- gas-phase reaction TiCl3(O2CH) → TiCl3 + O2CH: PBE0-D3(BJ) shortest Ti-O distance to the leaving ligand in the reactant 2.014 Å, longest Ti-O distance to the leaving ligand in the reactant 2.129 Å, total Wiberg-Mayer bond order to the leaving ligand 0.87, Bader charge on the leaving ligand in the reactant -0.62 e, electronic dissociation energy to unrelaxed fragments 435 kJ/mol